PBE predicts that a (210)-oriented surface of B2 RhBe has a surface energy γ of 2.39 J m⁻².
r2SCAN+rVV10 gives a (110)-oriented surface of CsRaPt₄ (space group F4̄3m) a surface energy γ of 1.04 J m⁻².